Calculated properties

Formula  Symmetry  Method  C$_{abs}$/V of a small sphere in water (400–700 nm) [μm²/μm³]  C$_{abs}$/V of a small sphere in water (700–1350 nm) [μm²/μm³]
ZnAg$_{2}$Ba  R3m  r2SCAN  37  5.5
Bi$_{2}$InAu$_{4}$Sb  I4/mmm  r2SCAN+rVV10  7.2  1.6
AlPdLa  Pbcm  r2SCAN  21  4.9
SnMoO4  I41md  r2SCAN  1.2  11
Y6As2PS3  C2/m  r2SCAN  8.6  31
Zn$_{3}$Pt$_{2}$Ge$_{2}$  P6$_{3}$/mmc  r2SCAN  16  4.7
Ag$_{7}$S$_{2}$F$_{2}$  C2/m  r2SCAN  10  8.0
Mn$_{2}$PuSi$_{2}$  I4/mmm  r2SCAN  15  4.5
CaNiGa  P4/nmm  r2SCAN  26  7.2
HfCoAl3  Pnma  r2SCAN  12  6.3
DyRh3B2  P6/mmm  r2SCAN  18  3.7
Al$_{2}$Fe$_{3}$W  P4/mmm  r2SCAN  14  4.2
NbTa$_{10}$  C2/m  r2SCAN  19  3.6
In$_{2}$AgSr$_{2}$  Amm2  r2SCAN  27  7.6
Sn$_{4}$IrCo  P4/mmm  r2SCAN  16  7.2
InGeTe  R-3m  r2SCAN+rVV10  6.1  1.2
Al$_{3}$FeSr  Pm-3m  r2SCAN  8.7  2.7
SnCaAs  P4/nmm  r2SCAN+rVV10  20  9.2
Sc4RuZnGa2  R-3m  r2SCAN  13  6.1
Cu5ZnGa2  P4/mmm  r2SCAN  20  1.4
PdCo$_{5}$  Cmmm  r2SCAN  14  3.8
RhSrGe$_{3}$  I4mm  r2SCAN  18  4.1
Ru$_{5}$TaHf$_{2}$Si$_{2}$  P4/mbm  r2SCAN  7.0  2.9
Pd$_{4}$YSr$_{2}$Ge$_{3}$  P-4m2  r2SCAN  24  8.7